Calculated properties

| crystal | symmetry | system | method | remark | result |
|---|---|---|---|---|---|
| ordered Ti₀.₅Zr₀.₅N | P6̄m2 | - | WC | - | density of states within about 0.2 eV of the Fermi level 0.294 states/eV per atom; mean Fermi velocity 4.806 10⁵ m/s |
| Nb₂TiN₃ | P3̄m1 | with the lattice vectors of ZrNb₂N₃ | PW91 | - | density of states within about 0.2 eV of the Fermi level 0.526 states/eV per atom |
| hcp copper | P6₃/mmc | - | WC | - | density of states within about 0.2 eV of the Fermi level 0.327 states/eV per atom; mean Fermi velocity 9.871 10⁵ m/s |
| Zr2WTiSi4 | Pm | -2.4% uniaxial strain along [100] | LDA | - | density of states within about 0.2 eV of the Fermi level 0.557 states/eV per atom; energy relative to the unstrained cell 8.628 meV/atom; uniaxial stress, positive in tension -7.295 GPa |
| NbLi₄O₄ | I4/m | - | r2SCAN | - | density of states within about 0.2 eV of the Fermi level 0.030 states/eV per atom |
| ordered ZnHf₀.₅Zr₀.₅O₃ | P4/mmm | - | PBEsol | doubtful | density of states within about 0.2 eV of the Fermi level 0.232 states/eV per atom |
| In₂NSb | P4̄m2 | - | PBEsol | - | density of states within about 0.2 eV of the Fermi level 0.407 states/eV per atom; mean Fermi velocity 5.347 10⁵ m/s; elastic constant C11 34.28 GPa; elastic constant C12 104.0 GPa; elastic constant C13 67.43 GPa; elastic constant C33 75.10 GPa |
| CuInO₂ (copper indium oxide) | P3m1 | ε_[0001] = +2%, uniaxial | PBE+D3(BJ) | - | density of states within about 0.2 eV of the Fermi level 0.451 states/eV per atom; mean Fermi velocity 1.817 10⁵ m/s; energy relative to the unstrained cell 1.274 meV/atom; uniaxial stress, positive in tension 1.371 GPa |
| In4C2Ge | R3m | at 4 GPa | rev-vdW-DF2 | doubtful: the average over energy may be far from the value at the Fermi level itself, and can even change the other way | density of states within about 0.2 eV of the Fermi level 0.343 states/eV per atom |
| In₂SrSi₂ | I4/mmm | - | PBE | - | density of states within about 0.2 eV of the Fermi level 0.449 states/eV per atom; shear modulus (Hill average) 12.07 GPa; Young's modulus (Hill average) 33.37 GPa; elastic constant C11 62.23 GPa; elastic constant C12 49.24 GPa; elastic constant C13 34.63 GPa |
| HfTa2C3 | P-3m1 | -3.6% biaxial strain in the (0001) plane, other dimensions held | LDA (VWN) | - | density of states within about 0.2 eV of the Fermi level 0.276 states/eV per atom |
| Zn₂SnSe₃ | Immm | - | PBE | - | density of states within about 0.2 eV of the Fermi level 0.228 states/eV per atom |